Calculated properties

crystal; symmetry; system; measured; functional; remark; result
rutile-type IrO2; -; As_O, sublattice concentration 1/16; -; DFT (PBEsol); -; DOS within ~0.4 eV of E_F 0.461 states/eV per atom
cubic BaMoO3; -; Se_Mo, doped with 25% selenium; -; HSE06 hybrid DFT; doubtful: the average over energy may be far from the value at the Fermi level itself, and can even change the other way; DOS within ~0.4 eV of E_F 0.156 states/eV per atom
cubic MgIn7; No. 225; V_In (q = 0) (next to 10 In and 2 Mg), calculated in a cell of 32 atoms; -; r2SCAN meta-GGA; doubtful; DOS within ~0.4 eV of E_F 0.470 states/eV per atom
HfWNbC3; P3m1; N substituting for C (next to 3 Hf and 3 W), 8.33% N; -; DFT (PBEsol); -; DOS within ~0.4 eV of E_F 0.322 states/eV per atom
CsCl-type CoSi; No. 221; W_Co, doped with 6.25% tungsten; -; r2SCAN meta-GGA; -; "DOS within ~0.4 eV of E_F 0.290 states/eV per atom; spin polarization ratio near the Fermi energy -16.80 %; total spin moment per cell 12.66 μ_B; maximum atom-resolved spin moment 0.994 μ_B"
Sr5Ag2In; Fmmm; -; -; r2SCAN meta-GGA; -; DOS within ~0.4 eV of E_F 0.731 states/eV per atom
tetragonal SrLaRh5As2; No. 123; Zr_La, sublattice concentration 1/4; -; r2SCAN meta-GGA; -; DOS within ~0.4 eV of E_F 0.470 states/eV per atom
trigonal LaSc3Al8; No. 156; V_Al (q = 0) (next to 6 Al, 2 La and 4 Sc), calculated in a cell of 36 atoms; -; DFT-LDA; -; DOS within ~0.4 eV of E_F 0.657 states/eV per atom
rhombohedral Yb3Pt4; No. 148; -; -; MN12-SX; -; DOS within ~0.4 eV of E_F 0.319 states/eV per atom
monoclinic Sc4PSe2S; No. 10; Te_S, sublattice concentration 1/4; -; TASK; -; DOS within ~0.4 eV of E_F 0.445 states/eV per atom
orthorhombic ordered Cu2Te0.5Se2.5; No. 59; Bi_Se (next to 4 Cu), sublattice concentration 1/20; -; DFT (PBEsol); -; DOS within ~0.4 eV of E_F 0.530 states/eV per atom
hexagonal Fe5Ge3; No. 193; -; Fe5Ge3 (B8_2, P63/mmc): ordered moment = 1.9 μB (for Fe, 0 K, 2d site); HSEsol; doubtful: the cells may be in different spin or electronic states, so their differences needn't come from the stated change; "DOS within ~0.4 eV of E_F 0.337 states/eV per atom; spin polarization ratio near the Fermi energy -41.77 %; maximum atom-resolved spin moment 2.709 μ_B"
monoclinic Zn12In; No. 12; V_Zn (q = 0) (site 3 of 3), calculated in a cell of 26 atoms; -; HSEsol; -; DOS within ~0.4 eV of E_F 0.288 states/eV per atom
tetragonal MgLa2Ni3Sb4; No. 115; -; -; TM; -; DOS within ~0.4 eV of E_F 0.379 states/eV per atom
tetragonal Hf2Ga2Al; No. 127; Sc_Hf, sublattice concentration 1/16; -; r2SCAN+SOC; -; DOS within ~0.4 eV of E_F 0.388 states/eV per atom
trigonal SrYPt2P2; No. 164; -; -; r2SCAN meta-GGA; -; DOS within ~0.4 eV of E_F 0.287 states/eV per atom
Si4C3Ge; Amm2; Sb substituting for Ge, 1 in 4; -; PBEsol+D3; -; DOS within ~0.4 eV of E_F 0.105 states/eV per atom
orthorhombic La3Cu4Al2In2; No. 42; -; -; r2SCAN meta-GGA; -; DOS within ~0.4 eV of E_F 0.424 states/eV per atom
orthorhombic TiV2Mn; No. 71; neutral vanadium-on-Mn antisite defect, calculated in a cell of 36 atoms; -; DFT (PBEsol); -; DOS within ~0.4 eV of E_F 1.083 states/eV per atom
MgV4AlC2; P-6m2; neutral Al-on-V antisite (site 1 of 2), 32-atom cell; -; HSE06 hybrid DFT; -; DOS within ~0.4 eV of E_F 0.422 states/eV per atom
monoclinic CdIn4Sn4; No. 8; -; -; OFR2; -; DOS within ~0.4 eV of E_F 0.488 states/eV per atom
Sr2Au3CuGa4; C222; neutral Cu interstitial, 30-atom cell; -; AM05; -; DOS within ~0.4 eV of E_F 0.404 states/eV per atom
AlB2-type VB2; No. 191; N_B, sublattice concentration 1/16; -; r2SCAN+SOC; -; DOS within ~0.4 eV of E_F 0.487 states/eV per atom
monoclinic BaMg9Al3; No. 12; Zn_Mg (10-fold site), sublattice concentration 1/36; -; r2SCAN meta-GGA; -; DOS within ~0.4 eV of E_F 0.386 states/eV per atom